Simulation summary

1. amorphous Fe₇₀B₂₅Ni₅: DFT-r2SCAN (remark: a learned potential made the glass) elastic modulus 170.310 GPa